Calculated properties

1. pristine AlN(10-10), N atom (bonded to 2 C and Hf, and to Al of the surface; one of 2 alike) of adsorbed HfCp(NMe2)3 (with a ligand detached from its metal), coverage = 0.59/nm2: r²SCAN+rVV10 (remark: partly dissociated, with a bond stretched by over 18%; at best metastable, as a reacted form is lower) shortest bond length N-C 1.47 Å, longest bond length N-C 1.48 Å, bond length N-Hf 2.26 Å, bond length N-Al (to the surface) 1.91 Å, height above the adsorbate-free surface's top heavy atom 1.9 Å
2. amorphous Al2O3 with 7.2 OH per nm², N atom (in C16H41HfN4; bonded to 2 C and Hf; one of 3 alike) of reacted Hf(NEt2)4 (turned into C16H41HfN4 (with H from the slab, on O)), coverage 0.45 per nm²: r²SCAN+rVV10 (remark: one small patch, and a learned potential made the glass; the surface is metastable, as it has a lower form; other products may be lower) shortest bond length N-C 1.44 Å, longest bond length N-C 1.45 Å, bond length N-Hf 2.06 Å, height above the adsorbate-free surface's top heavy atom 2.8 Å
3. hydroxylated ZnO(10-10) surface of wurtzite with 3.0 terminal OH, 3.0 bridging OH and 3.0 H<sub>2</sub>O molecules per nm², N atom (in C6H18N3Sn; bonded to 2 C and Sn; one of 2 alike) of the adsorbed product of the step O-H* + Sn(NMe2)4 → O-Sn(NMe2)3* + HNMe2, coverage = 0.75/nm2: r²SCAN+rVV10 (remark: the product may have lower forms) shortest bond length N-C 1.44 Å, longest bond length N-C 1.45 Å, bond length N-Sn 2.06 Å, height above the adsorbate-free surface's top heavy atom 2.5 Å
4. hydroxylated (-111) surface of monoclinic HfO<sub>2</sub> with 2.3 terminal and 2.3 bridging OH groups per nm², N atom (in C4H12N2Zr; bonded to 2 C and Zr, and to Hf of the surface) of the adsorbed product of the step O-H* + O-Zr(NMe2)3* → (O)2Zr(NMe2)2* + HNMe2 (earlier: Zr(NMe2)4 binds at O-H and loses NMe2 as HNMe2), coverage = 0.76/nm2: r²SCAN+rVV10 (remark: the product may have lower forms) shortest bond length N-C 1.46 Å, longest bond length N-C 1.47 Å, bond length N-Zr 2.28 Å, bond length N-Hf (to the surface) 2.31 Å, height above the adsorbate-free surface's top heavy atom 0.7 Å
5. bare (110)-oriented tantalum surface, N atom (in C6H18N3Ti; bonded to 2 C and Ti) of the adsorbed product of the step Ti(NMe2)4 → Ti(NMe2)3* + NMe2*, coverage = 0.81/nm2: r²SCAN+rVV10 (remark: the product may have lower forms) shortest bond length N-C 1.44 Å, longest bond length N-C 1.45 Å, bond length N-Ti 1.90 Å, height above the adsorbate-free surface's top heavy atom 3.8 Å
6. F–Si(100)(2×1) with one Si–F bond per dimer atom, N atom (in C2H6N; bonded to 2 C, and to Si of the surface) of reacted Sn(NMe2)4 (split into C6H18FN3Sn (with F from the slab, with no bond to the surface) and C2H6N (on Si)), coverage = 0.85/nm2: r²SCAN+rVV10 (remark: other products may be lower) shortest bond length N-C 1.45 Å, longest bond length N-C 1.46 Å, bond length N-Si (to the surface) 1.72 Å, height above the adsorbate-free surface's top heavy atom 0.2 Å